First-principles data

- AgPdMg4 (space group P4/mmm): PBEsol ρ0λ along c 11.02 10⁻¹⁶ Ω m²
- CoRhFeGa (space group Pmmm): TM magnetic moment per atom 1.15 μB per atom
- W5TaTi2 (space group C2/m): SevenNet-l3i5 (machine-learned potential) aggregate shear-wave velocity VS 1.872 km/s, θD from elastic constants 248.4 K
- CoPd5 (space group P-62m), +1.5% biaxial strain in the (10-10) plane: MEAM (force field) lowest optical-branch frequency at the BZ center (negative for an imaginary mode) 103.9 cm^-1